Calculated properties

Formula & Symmetry & Functional & Formation energy from the elements [eV atom⁻¹] \\
\hline
zinc lead mercury telluride ZnPbHg$_{6}$Te$_{8}$ & #6 & DFT-PBEsol & -0.14 \\